DFT (r2SCAN) predicts that MnGa4O8 [C2/m] has an E_f of -2.06 eV/atom.